DFT results

Compound & System & Theory & Remark & Result \\
\hline
AlN(0001) with 75% OH and 25% H2O on the top-layer Al sites & surface O atom (bonded to 2 H and Al; donating 2 H bonds to O; level with the adsorbate-free surface's top heavy atom; one of 2 alike) beside reacted SiH2Cl2 (split into ClH2Si (on O) and Cl (with no bond to the surface)), surface coverage 1.00 nm⁻² & r2SCAN+rVV10 & the slab has an unscreened polarization field; the surface is metastable, as it has a lower form; other products may be lower & shortest O–H bond length 1.01 Å; longest O–H bond length 1.02 Å; bond length d(O-Al) 1.84 Å; minimum hydrogen–acceptor distance in hydrogen bonds donated to oxygen 1.63 Å \\
hydroxylated h-La2O3(0001) with 10.0 OH nm⁻² & surface O atom (bonded to 2 H and 2 La; donating an H bond to F, donating an H bond to O; 0.2 Å above the adsorbate-free surface's top heavy atom) beside intact adsorbed MoF6, surface coverage 0.83 nm⁻² & r2SCAN+rVV10 & one of several forms of this termination; the surface is metastable, as it has a lower form; a bond of the surface opens & shortest O–H bond length 0.97 Å; longest O–H bond length 1.02 Å; shortest O–La bond length 2.60 Å; longest O–La bond length 2.83 Å; H···A contact length of the donated hydrogen bond (A = O) 1.53 Å; H···A contact length of the donated hydrogen bond (A = F) 1.86 Å \\